Computed values

## InSbSe3 (space group R3m), -1.5% biaxial strain in the (0001) plane
rVV10 results
remark: without LO-TO splitting
maximum zone-center phonon frequency (no LO-TO splitting): 198 cm⁻¹

## MgCdCu2O4 (space group P3m1)
SevenNet-0 (machine-learned potential) results
remark: without LO-TO splitting
maximum zone-center phonon frequency (no LO-TO splitting): 464 cm⁻¹

## InS, sheet, +1.5% equibiaxial in-plane strain
PET-OMat-S (machine-learned potential) results
remark: without LO-TO splitting
maximum zone-center phonon frequency (no LO-TO splitting): 266 cm⁻¹

## Pb4As2O (space group I4/mmm)
MACE-MPA-0 (machine-learned potential) results
remark: without LO-TO splitting
maximum zone-center phonon frequency (no LO-TO splitting): 143 cm⁻¹

## GaAl2N3 (space group P3m1), +1% biaxial strain in the (11-20) plane
DFT (PBEsol) results
remark: without LO-TO splitting
maximum zone-center phonon frequency (no LO-TO splitting): 756 cm⁻¹

## Mg5Hg3S4Se4 (space group R3m)
PET-OMat-S (machine-learned potential) results
remark: without LO-TO splitting
maximum zone-center phonon frequency (no LO-TO splitting): 355 cm⁻¹

## AlB2-type ZrB2 (space group P6/mmm), (0001) biaxial strain, ε = -3.6%
PET-MAD-S 1.6 (machine-learned potential) results
remark: without LO-TO splitting
maximum zone-center phonon frequency (no LO-TO splitting): 796 cm⁻¹

## HfZrTi2Mo8 (space group P3m1)
PET-OMat-S (machine-learned potential) results
remark: without LO-TO splitting
maximum zone-center phonon frequency (no LO-TO splitting): 325 cm⁻¹

## Cd2SeTe (space group R3m)
DFT (PBEsol) results
remark: without LO-TO splitting
maximum zone-center phonon frequency (no LO-TO splitting): 176 cm⁻¹

## Ag2ClF (space group P4/mmm)
DFT (PBEsol) results
remark: without LO-TO splitting
maximum zone-center phonon frequency (no LO-TO splitting): 260 cm⁻¹

## LiAgS (space group F-43m)
PBE+D3(BJ) results
remark: without LO-TO splitting
maximum zone-center phonon frequency (no LO-TO splitting): 279 cm⁻¹

## Li2TaNbO6 (space group Pmm2)
DFT (PBEsol) results
remark: without LO-TO splitting
maximum zone-center phonon frequency (no LO-TO splitting): 874 cm⁻¹

## In3Ga2AlN6 (space group P3m1)
GFN1-xTB (tight binding) results
remark: without LO-TO splitting
maximum zone-center phonon frequency (no LO-TO splitting): 501 cm⁻¹

## MoSTe (space group R3m), at a pressure of 4 GPa
PBE+D3(BJ) results
remark: without LO-TO splitting
maximum zone-center phonon frequency (no LO-TO splitting): 426 cm⁻¹

## ScInN2 (space group R-3m), (10-10) biaxial strain, ε = -2%
MACE-MPA-0 (machine-learned potential) results
remark: without LO-TO splitting
maximum zone-center phonon frequency (no LO-TO splitting): 518 cm⁻¹

## HfW2TiO8 (space group P2/m)
PET-OMat-S (machine-learned potential) results
remark: doubtful: it relaxed to a cell whose proportions differ from the given one's by over 8%; without LO-TO splitting
maximum zone-center phonon frequency (no LO-TO splitting): 768 cm⁻¹